Calculated properties

- bilayer of GaSe-type Ga2SeTe (Te-Ga-Ga-Se from the bottom) on GaSe-type Ga2SeTe (Se-Ga-Ga-Te from the bottom) with its upper layer shifted 5/12 of the cell's long diagonal from AbbA AccA stacking, sites lettered from the bottom, anions in capitals, AbbA BaaB is at 1/3: r²SCAN+rVV10 (remark: not checked against measurements) energy relative to AbbA BaaB stacking 9.87 meV per unit cell, vdW gap d_vdW (atomic plane to atomic plane) 3.662 Å
- bixbyite scandium(III) oxide, diffusion of interstitial N, path: the lowest for long-range travel, charge +3: PBEsol (remark: a rival form or path lies close; not checked against measurements) lowest principal component of the activation elastic dipole tensor, transition state minus the orientation average of the ground state (positive if the crystal expands) -7.2 eV, intermediate principal component of the activation elastic dipole, saddle point minus orientation-averaged ground state (positive if it expands the crystal) -4.3 eV, largest eigenvalue of ΔP_ij = P_ij(saddle) − ⟨P_ij(ground state)⟩ averaged over orientations (positive for lattice expansion) 1.9 eV
- rutile stannic oxide, Mn-for-Sn substitution, charge +1, spin 2, about C2v symmetry, nucleus: Sn with 6 O at 2.05 to 2.11 Å, 3.59 Å from the atom with the most spin, mean of 2 alike: PBEsol on HSE06 geometries spin density integrated over the atom's Voronoi cell 0.003 electrons
- Q³ α-cristobalite SiO2(101) surface (4.9 SiOH nm⁻²), band of the Mo-H stretch of MoH bonded to two N and O (one mode per cell) at the reacting site after the step O-Mo(NMe2)3* → O-MoH(NMe2)2* + MeN=CH2 (earlier: Mo(NMe2)4 binds at O-H and loses NMe2 as HNMe2), 1.6 nm² supercell: PBEsol (remark: not checked against measurements; the product may have lower forms) infrared intensity per cell for polarization perpendicular to the surface 31 km/mol
- isolated Ag adatom at a close-packed step edge of Ir(100): RPBE (remark: the same calculation in r2SCAN+rVV10 missed its lab check on barriers) upper-terrace diffusion barrier (hopping) 0.375 eV, energy barrier for hops parallel to the step, at its lower edge 0.250 eV, step-edge crossing barrier for a downward hop, referenced to the adatom at the upper edge 0.511 eV, ES barrier for descent by hopping, E_saddle(step) − E_saddle(terrace) 0.117 eV
- O vacancy with Mg in place of Hf beside it near the interface of monoclinic HfO2(001) on amorphous SiO2, 0.2 Å from interface 1, on the monoclinic HfO2 side: HISS (remark: one site in one model; the defect moves or rebonds away from this site; a nearby site is lower; a lower state of another sort isn't counted; a hybrid's energy for a metal is a doubtful reference; not checked against measurements) passivation reaction energy (negative if exothermic) exchanging atoms with hcp Mg and hcp Hf (Fermi level at mid-gap of monoclinic HfO2) 6.19 eV
- SiH3Cl(ads) → SiH2Cl(ads) + H(ads) on tetragonal WSi2(112) (Si termination, Si precoverage 14.5 nm⁻²), 1.24 nm² surface supercell: harmonic transition-state theory on optB88-vdW//rev-vdW-DF2 (remark: the same calculation in rev-vdW-DF2 missed its lab check on clean surfaces' barriers; the surface itself rearranges; the layer rearranges into a lower form than its reference; the search may have missed a lower arrangement of the layer) log₁₀ of the surface reaction probability per collision from the gas phase at 300 °C -1.0
- amorphous In-Ga-Zn oxide (In:Ga:Zn = 1:2:1), Ga atom (bonded to 5 O; 3.98 Å from the defect) at an O vacancy with two H 2.2 and 4.7 Å away (charge +2; as one H on metal and a hydroxyl; the missing O was bonded to 2 In, 1 Ga and 1 Zn; the metals nearest to the vacant site are Zn at 2.0 Å, Ga at 2.1 Å, In at 2.5 Å, In at 2.9 Å and Ga at 3.2 Å): r2SCAN (remark: such values missed their lab check; a learned potential made the glass) gallium-71 quadrupolar coupling C_Q 14.7 MHz, η_Q 0.70
- amorphous mixed oxide of indium, gallium and zinc in the atomic proportions 10:1:1, In atom (bonded to 6 O; 3.83 Å from the defect) at an O vacancy holding one H (charge +1; as H on metal; the missing O was bonded to 1 In, 1 Ga and 1 Zn; nearest metals Ga at 1.8 Å, Zn at 2.0 Å, In at 2.2 Å, In at 3.3 Å and In at 3.7 Å): r2SCAN (remark: such values missed their lab check, which had only other elements; a learned potential made the glass; the structure isn't a minimum in HSE06) ¹¹⁵In NQCC (C_Q) -323 MHz, η_Q 0.83
- nickel disilicide (NiSi2) (Fm-3m), Ga-for-Ni substitution: r2SCAN (remark: not checked against measurements) dissolution energy of Ga with elemental bulk Ga and Ni as reference states 3.74 eV
- 4H-carborundum, Ir interstitial, 4H polytype, charge +2, spin 1/2, about Cs symmetry, nucleus: C with 4 Si at 1.87 to 1.98 Å and 1 Ir at 2.36 Å, 2.36 Å from the atom with the most spin: r²SCAN on HSE06 geometries (remark: this charge is never the stable one; sensitive to the k-mesh) spin density integrated over the atom's Voronoi cell 0.113 electrons
- gas-phase dissociation Ta(vinyl)F4 → TaF4 + C2H3: CCSD(T)//ωB97X-D3(BJ) (remark: not checked against measurements) energy required to break the bond at T = 0 K 3.39 eV
- CH3CH2I adsorbed on a (110) molybdenum surface already carrying 2.3 ethylcyclopentadienyl ligands per square nanometer, 1.75 nm² surface supercell: r²SCAN+rVV10//rev-vdW-DF2 (remark: the same calculation in rev-vdW-DF2 missed its lab check on clean surfaces; the clean surface's cell may differ in width) adsorption energy penalty vs. the clean surface (positive = weaker binding) 0.65 eV
- luzonite Ga3AlAs4 (P-43m), interstitial Si, an ordered alloy, with the pure elements as reservoirs: rev-vdW-DF2 with HSE06 band edges (remark: a lower state may be missing; not checked against measurements) formation energy (E_F = E_g/2) 3.65 eV, energetically most favorable charge state, Fermi level halfway between VBM and CBM 2 e
- trinickel aluminide (Ni3Al) (Pm-3m), S interstitial, 1 bar S2 atmosphere, in the absence of compound formation: RPBE on rescaled r²SCAN geometries (remark: not checked against measurements; run without spin, though r2SCAN would give the crystal moments) log₁₀ solubility of S (S/host atomic ratio) at 100 °C -16.0, log₁₀ solubility of S (S/host atomic ratio) at 400 °C -11.6, log₁₀ solubility of S (S/host atomic ratio) at 800 °C -9.5
- rutile (titania), Tc-for-Ti substitution, charge -2, spin 3/2, about Cs symmetry, nucleus: O with 3 Ti at 1.87 to 2.03 Å, 4.58 Å from the atom with the most spin: PBEsol on HSE06 geometries (remark: this charge is never the stable one) isotropic hyperfine interaction with the oxygen-17 nucleus 1.52 MHz, electron–nuclear dipolar coupling constant T for ¹⁷O (A∥ = A_iso + 2T) -0.71 MHz, spin density integrated over the atom's Voronoi cell 0.012 electrons
- HfZrO4 (Pc), Rh on Hf's site, polar orthorhombic phase, Hf and Zr in alternate (001) planes, charge -2, spin 1/2, about C1 symmetry, nucleus: Rh with 5 O at 2.08 to 2.26 Å, part of the defect and with the most spin: PBEsol on HSE06 geometries (remark: transition-metal guests' couplings missed their lab check; the orbital term is left out, and may be large) ¹⁰³Rh isotropic hyperfine parameter a -17.2 MHz, anisotropic ¹⁰³Rh hyperfine constant b (A∥ = a + 2b) -22.6 MHz
- Ru(chd)(CO)3 adsorbed on Al-terminated RuAl(100) precovered with 1.9 CH3CH(CH2)CH3 per nm², 1.61 nm² cell, chd: 1,3-cyclohexadiene: rev-vdW-DF2 net QTAIM charge on the adsorbate -1.81 e, change in work function due to adsorption -0.01 eV, wavenumber of the stiffest harmonic adsorbate mode 3093 cm⁻¹
- a-InZnO (In:Zn = 2:1), O atom (bonded to 2 In and 2 Zn; 2.53 Å from the defect) at an O vacancy holding one H (charge +1; as H on metal; the missing O was bonded to 4 In and 1 Zn; nearest metals Zn at 2.1 Å, In at 2.3 Å, In at 2.3 Å, In at 2.5 Å and In at 2.7 Å): r2SCAN (remark: not checked against measurements; a learned potential made the glass; without the cell's charged background, about 0.2 eV higher per unit of positive charge; with the core hole its sign may differ) initial-state chemical shift of the O 1s binding energy from its mean in the defect-free film 0.26 eV, initial-state O 1s core-level binding energy shift relative to the same atom in the defect-free structure 0.15 eV
- AbC AbC-stacked parallel MgBr2-on-SnSe2 heterobilayer, stacking listed bottom to top, anions in uppercase, layers strained to a common in-plane lattice constant: optB86b-vdW (remark: not checked against measurements; sensitive to the choice of valence shells) vdW gap d_vdW (atomic plane to atomic plane) 3.210 Å
- vanadium mononitride (VN) (P-6m2), vacancy-mediated migration of Cd, substituting for V, as a complex with a vacant V site: optB86b-vdW on r²SCAN geometries (remark: not checked against measurements; a structure wasn't relaxed in its final electronic state) binding energy of the solute–vacancy pair (positive values mean binding) 0.63 eV
- a-ZrO2-coated a-Al2O3, O atom (bonded to 2 Zr at 1.92 to 1.93 Å with an angle of 151°; 2.9 Å from the defect's centre; 2.9 Å into the amorphous ZrO2 from the interface) at an O vacancy (charge 0; 5.7 Å into the amorphous ZrO2 from the interface) in a stack: HSE06 ΔSCF (remark: atoms' shifts narrowly missed their lab check; one small model of the interface; includes a wider rearrangement of the stack) ΔE_B(O 1s) referenced to the average line position inside the a-ZrO2 layer without the defect -0.19 eV
- the gas-phase ligand exchange Pt(CH3)2(cod) + AlI3 → Pt(CH3)(cod)I + Al(CH3)I2, cod: 1,5-cyclooctadiene: transition-state theory with Eckart tunneling on PW6B95-D3(BJ)//ωB97X-D3(BJ) (remark: not checked against measurements; part of the path wasn't followed, so the barrier may be higher; overstated, as the saddle lies below the reactants) log₁₀ of the rate coefficient in cm³ molecule⁻¹ s⁻¹ at 100 °C in the high-pressure limit -9.8, log₁₀ of the rate coefficient in cm³ molecule⁻¹ s⁻¹ at 200 °C in the high-pressure limit -9.8, log₁₀ of the rate coefficient in cm³ molecule⁻¹ s⁻¹ at 300 °C in the high-pressure limit -10.1, log₁₀ of the rate coefficient in cm³ molecule⁻¹ s⁻¹ at 400 °C in the high-pressure limit -10.9
- gas-phase ligand exchange via proton transfer TaBr5 + (CH3)3CNH2 → Ta((CH3)3CNH)Br4 + HBr: transition-state theory with Eckart tunneling on PW6B95-D3(BJ)//ωB97X-D3(BJ) (remark: the same calculation in ωB97M-V missed its lab check on rates) log₁₀ of the rate coefficient in cm³ molecule⁻¹ s⁻¹ at 100 °C in the high-pressure limit -20.2, log₁₀ of the rate coefficient in cm³ molecule⁻¹ s⁻¹ at 200 °C in the high-pressure limit -19.2, log₁₀ of the rate coefficient in cm³ molecule⁻¹ s⁻¹ at 300 °C in the high-pressure limit -18.6, log₁₀ of the rate coefficient in cm³ molecule⁻¹ s⁻¹ at 400 °C in the high-pressure limit -18.1
- 2H-aluminium nitride, Be–Y defect pair (Be_Al–Y_Al), charge 0, spin 1/2, about C1 symmetry, nucleus: Y with 5 N at 2.13 to 2.87 Å, part of the defect, 2.19 Å from the atom with the most spin: HSE06 spin density integrated over the atom's Voronoi cell 0.056 electrons, s-orbital spin population in the atom's PAW sphere 0.006 electrons, p-projected spin magnetization within the atom's PAW sphere 0.060 electrons, atomic d spin population ρ_d (PAW sphere) 0.066 electrons, f component of the site's PAW-sphere spin magnetisation 0.008 electrons
- cation-codoped polar orthorhombic HfO2 containing Mg (3.12% of cation sites) and Nb (6.25% of cation sites), mechanically free, single SQS configuration Hf29Nb2MgO64, uniform polarization flip, spacer layers turn polar and polar layers turn into spacers: PBEsol (remark: not checked against measurements) energy difference between the reversed and initial states at fixed dopant positions -1.7 meV per formula unit, half of the polarisation reversal 2P_s along the c-axis 54.4 μC/cm²
- gaseous TiF4(thf), name: tetrafluoro(tetrahydrofuran)titanium: G0W0@ωB97X-D3(BJ)//ωB97X-D3(BJ) (remark: not checked against measurements) negative of the energy of occupied level 19 relative to vacuum, counted from the highest, degenerate levels grouped 25.8 eV, negative of the energy of occupied level 20 relative to vacuum, counted from the highest, degenerate levels grouped 33.2 eV, negative of the energy of occupied level 21 relative to vacuum, counted from the highest, degenerate levels grouped 35.6 eV
- amorphous mixed oxide of indium, gallium and zinc in the atomic proportions 2:1:1, In atom (bonded to 6 O; 3.44 Å from the defect) at an O vacancy with one H 3.7 Å away (charge -1; as H on metal; the missing O was bonded to 1 In, 1 Ga and 1 Zn; the metals nearest to the vacant site are In at 2.2 Å, In at 2.6 Å, Ga at 3.3 Å, Zn at 3.6 Å and Ga at 3.8 Å): HSE06 on r²SCAN geometries (remark: such values missed their lab check, which had only other elements; a learned potential made the glass; it may ionize in a larger cell; metals trap two of the electrons, and in HSE06 such forms are almost never as stable as charge +1; includes a lasting rearrangement of the glass) ¹¹⁵In NQCC (C_Q) -144 MHz
- C on O's site with added H near the interface of amorphous HfO2 on amorphous InGaZnO4, 1.0 Å into the amorphous InGaZnO4 from interface 2: TASK (remark: one site in one model; one charge is only metastable; the passivant doesn't stay bonded at the defect; includes a wider rearrangement of the stack; an unsure charge correction; the same calculation in HSE06 missed its lab check) Fermi level above the amorphous InGaZnO4 VBM at which charge states +5 and +4 have equal formation energy 3.58 eV
- CuAu-I ordered InGaAs2 (P-4m2), Pd-for-Ga substitution, spin-polarized, total moment 1 μB at charge state 0 and 0 μB at charge state -1: HSE06 (remark: such energies were too low in their lab check) E_em for electron capture at q = 0 (vertical, if radiative) 0.13 eV, vertical excitation energy from the defect level to the CBM, initial charge state -1 0.40 eV, vertical transition energy for radiative hole capture, initial charge state -1 0.23 eV, vertical absorption energy for exciting a valence band electron to the defect at charge 0 0.50 eV
- periclase (magnesia), F–Sc defect pair (F_O–Sc_Mg), defect charge 0, total spin 1, approximate point group Cs: DD-PBE0 on HSE06 geometries (remark: the ground state is unsure) spin population summed over all F atoms 0.17 electrons, spin population summed over all Mg atoms 0.51 electrons, spin population summed over all O atoms 0.37 electrons, spin population summed over all Sc atoms 0.95 electrons
- adsorbed Al(CH3)Cl2 → adsorbed Al(CH3)Cl + adsorbed Cl on θ-CuAl2(101) with Al/Cu termination: harmonic transition-state theory on rev-vdW-DF2 (remark: this method missed its lab check on barriers) log10 of the forward rate coefficient in s⁻¹ at 200 °C 12.4, log10 of the forward rate coefficient in s⁻¹ at 300 °C 12.5, log10 of the forward rate coefficient in s⁻¹ at 400 °C 12.6, log10(k_rev/s⁻¹) at 300 °C, per site at unit coverages 12.4, log₁₀ of the surface reaction probability per collision from the gas phase at 300 °C 0.0